Calculated properties

When hexagonal SnGe in P6_3mc, #186 is calculated with GGA-PBE, the a-axis length is 4.386 Å, the c lattice constant is 7.191 Å, the mass per unit volume is 5.305 g/cm3, the mean nearest-neighbour distance is 2.686 Å and the minimum distance from Sn to any other atom is 2.686 Å.
When tetragonal CuBa2TeSe6 in I4/m, #87 is calculated with r²SCAN, the a-axis length is 6.751 Å, the c lattice constant is 12.61 Å, the mass per unit volume is 5.429 g/cm3, the mean nearest-neighbour distance is 2.716 Å, the shortest Cu–X distance (X in the first shell) is 2.391 Å and the distance from Cu to its farthest first-shell neighbor is 2.391 Å.